DFT results

Ag$_{2}$NiF$_{6}$ [P4$_{2}$/mnm] by r²SCAN+U -> ρ 5.39 g/cm^3
Ba$_{6}$Sr$_{5}$Mg [Immm] by DFT-r2SCAN -> ρ 3.06 g/cm^3
Sn$_{3}$S [Pmm2] by r²SCAN+rVV10 -> ρ 6.08 g/cm^3
GaMo$_{4}$Se$_{4}$S$_{4}$ [F$\bar{4}$3m] by DFT-r2SCAN -> ρ 5.76 g/cm^3